Calculated properties

We ran rev-vdW-DF2 on Ga4Se3S [P63mc] (P = 4.5 GPa) and found that its mean electron mass is 0.37 m_e.